GGA-PBE predicts that Te2P2O9 (space group #9) (remark: doubtful) has an electron effective mass of 2.34 m_0.